First-principles data

According to r²SCAN, Ti4CoNi (space group Cmmm) (remark: doubtful: a missing or small moment may come from starting with too little spin, or none) has a density of 6.002 g/cm³, a mean distance to the nearest neighbour of 2.587 Å, a mean distance from Co to its 8 nearest neighbours of 2.589 Å and a mean distance from Ni to its 8 nearest neighbours of 2.589 Å.

According to HSE06+D3(BJ), Ru<sub>4</sub>SeCl<sub>9</sub>Br<sub>2</sub> (space group #1) (middle pair) (remark: doubtful: it includes the strain energy of another functional's geometry) has an interaction energy of the pair (negative for attraction) of 0.178 eV.

According to HSE06+D3(BJ), ordered TiBr<sub>2</sub>I<sub>0.5</sub>Cl<sub>0.5</sub> (space group #6) (remark: doubtful: it includes the strain energy of another functional's geometry) has a formation energy of -1.58 eV per atom.

At the HSEsol level, a (100)-oriented Rh<sub>2</sub>AgGa<sub>2</sub> surface (space group #127) (slab thickness = 3.5 Å) shows a theoretical band gap of 0.00 eV.

At the r2SCAN+D3(BJ) level, a (010)-oriented Rb<sub>4</sub>Au<sub>2</sub>O surface (space group #12) (slab thickness = 8.7 Å) shows a theoretical band gap of 1.27 eV.

At the GGA-PBEsol level, a (11-20)-oriented Sr<sub>2</sub>CuSi surface (space group #160) (slab thickness = 8.3 Å) shows a surface energy of 0.74 J/m².

At the r²SCAN level, a (010)-oriented La<sub>6</sub>GeSe<sub>5</sub> surface (space group #12) (slab thickness = 19.3 Å) shows a mean distance to the nearest neighbour of 3.016 Å, a distance between the film's outermost nuclei of 17.42 Å and a shortest distance between two atoms of 2.901 Å.

According to LDA, the (010) surface of TiNi2CuAl2 (space group Amm2) (6.3 Å film) has a density of states within about 0.2 eV of the Fermi level of 0.735 states/eV per atom.

At the GGA-PBEsol level, Pb substituting for Ga in CuGaO2 (space group Pna21) (1 in 8) shows a net spin moment of the cell of 1 μB and a largest spin moment on one atom of 0.226 μB.

According to MACE-MPA-0 (machine-learned potential), S substituting for O in Sr2Ti2AsSbOF2 (space group I4mm) (1 in 4) has a substitution energy of 3.65 eV.

According to PBEsol+D3, a (110)-oriented AgZnTe<sub>2</sub> surface (space group #122) (slab thickness = 8.8 Å) has a density of states within about 0.2 eV of the Fermi level of 0.669 states/eV per atom.

At the HSE level, the (001) surface of YIrO4 (space group P21/c) (3.6 Å film) shows an ionization energy of 6.06 eV.

According to MACE-MPA-0 (machine-learned potential), Sr<sub>2</sub>Ni<sub>3</sub>RuGe<sub>4</sub> (space group #21) has an elastic Debye temperature of 292.8 K.

At the SCAN level, K2PdTe2 (space group Immm) (remark: doubtful: it includes the strain energy of another functional's geometry) shows a formation energy of -0.93 eV per atom.

According to MACE-MPA-0 (machine-learned potential), RuPtCuAl (space group Pmmm) has a volume of 13.5 Å³ per atom.

At the rev-vdW-DF2 level, a (11-20)-oriented K<sub>2</sub>PbSnAs<sub>2</sub> surface (space group #156) (slab thickness = 10.5 Å) shows an electron affinity of 3.12 eV.

At the GGA-PBEsol level, TiFeAs (space group #189) shows a density of states within about 0.4 eV of the Fermi level of 0.822 states/eV per atom.

At the PET-OMat-S (machine-learned potential) level, the (001) surface of Sr3Au4Cu2 (space group C2/m) (8.4 Å film) shows a surface energy of 0.49 J/m².

At the OFR2 level, BaIrPtS<sub>4</sub>O<sub>2</sub> (space group #5) (remark: doubtful: it includes the strain energy of another functional's geometry) shows an energy of mixing from BaIrPtO6 and BaIrPtS6 in the P312 structure of -11.59 meV/atom.

At the LDA level, CaLa<sub>6</sub>Te<sub>8</sub> (space group #139) (remark: doubtful) shows a density of states within about 0.4 eV of the Fermi level of 0.504 states/eV per atom.

At the r²SCAN level, Pb substituting for Ga (site 3 of 3) in GaAlP2 (space group C2) (1 in 9) shows a lattice constant a of 5.507 Å, a lattice constant b of 16.51 Å, a lattice constant c of 5.517 Å, a mean distance from the doped site to its 4 nearest neighbours of 2.652 Å and a change in volume per atom of 2.373 %.

According to GGA-PBEsol, Ag<sub>Ir</sub> (14-fold site) in Sc<sub>2</sub>Ir<sub>5</sub>P<sub>2</sub> (space group #123) (site fraction 1/20) has a substitution energy of 0.40 eV.

According to GGA-PBEsol, Ti<sub>3</sub>MoGa<sub>2</sub> (space group #65) has a lowest optical phonon at the zone centre (negative if imaginary) of 99.57 cm⁻¹.

At the HSE level, Sc<sub>2</sub>Rh<sub>4</sub>ZnGa (space group #123) shows a density of states within about 0.4 eV of the Fermi level of 0.244 states/eV per atom.

According to r²SCAN, Mg3TiCoRh3 (space group I212121) has a density of states within about 0.4 eV of the Fermi level of 0.493 states/eV per atom and an energy of mixing from Mg3TiRh4 and Mg3TiCo4 in the P4/mmm structure of 5.329 meV/atom.

According to r²SCAN, Vac<sub>Cr</sub><sup>0</sup> (site 1 of 3) in Ta<sub>3</sub>VCr<sub>7</sub>Al (space group #156) (36-atom simulation cell, with respect to the elemental phases) has a formation energy of 2.71 eV.

According to r²SCAN, V<sub>Ir</sub><sup>0</sup> in TiIrCoAl (space group #99) (32-atom simulation cell, with respect to the elemental phases) has a formation energy of 1.50 eV.

According to GGA-PBEsol, Si<sub>As</sub> (3-fold site) in strontium triarsenide (space group #12) (site fraction 1/48) has a density of states within about 0.4 eV of the Fermi level of 0.138 states/eV per atom.

At the HLE16 level, V<sub>Ga</sub><sup>0</sup> (site 3 of 3) in ordered Ga<sub>0.375</sub>Al<sub>0.625</sub>P (space group #160) (48-atom host supercell) (remark: doubtful) shows a net spin moment of the cell of 2.994 μB.

At the HSE level, V<sub>2</sub>Au (space group #69) shows a volume of 14.4 Å³ per atom.

At the GGA-PBEsol level, LiTaCoAl (space group #216) shows an electron effective mass of 0.65 electron masses.

At the HSE level, a (10-10)-oriented La<sub>2</sub>Ir surface (space group #164) (slab thickness = 10.9 Å) shows a density of states within about 0.2 eV of the Fermi level of 0.873 states/eV per atom.